Within r2SCAN, monoclinic Hf4S (001) in P2/c (11.4 Å film) is found to have a WF of 3.24 eV.
Within HSE06, tetragonal Ag4CaP2 (001) in P42/mnm (6.1 Å film) is found to have a WF of 4.72 eV.
The (110) surface of Zr4RuRh in P4/mmm (4.6 Å film) was studied in PBEsol, where its WF equals 3.87 eV.
The (010) surface of CaCuBi in Pnma (4.6 Å film) was studied in PBEsol+D3(BJ), where its WF equals 2.75 eV.
Within TM, the (110) surface of SnSeTe in C2/m (15.1 Å film) is found to have a WF of 4.68 eV.
Within PBEsol, the (010) surface of Mg3In2Ga in Cmmm (6.8 Å film) is found to have a WF of 3.95 eV.
Within r²SCAN+SOC, hexagonal Sc2TeSe (11-20) in P-6m2 (3.9 Å film) is found to have a WF of 3.72 eV.
Substitutional bromine on the tellurium site (Br_Te) (next to 3 Bi) in a sheet of BiSbSeTe2 (7.14% Br) was studied in LDA (remark: doubtful), where its WF equals 4.09 eV.
Within optPBE-vdW, rhombohedral Zr3Mg (11-20) in R-3m (12.7 Å film) is found to have a WF of 3.51 eV.
Within r2SCAN, orthorhombic Ga2InSb3 (010) in C2221 (9.4 Å film) (remark: doubtful: the cells may differ in a second way, such as a distortion that only some of them made, so their differences needn't come from the stated change) is found to have a WF of 4.21 eV.
tetragonal Al4NiCoRu2 (100) in I4/mmm (8.3 Å film) was studied in HISS, where its WF equals 4.85 eV.
Within r2SCAN, rhombohedral AlCuRu4Mo2 (11-20) in R-3m (10.6 Å film) is found to have a WF of 4.81 eV.